First-principles data

SrCaLa4In2N2 (I4/mmm) by r2SCAN (remark: doubtful: the cell and its end members may not have kept one structure) => energy of mixing ΔE_mix (reference states: SrLa2InN and CaLa2InN, both in space group P4/mmm) 2.157 meV atom⁻¹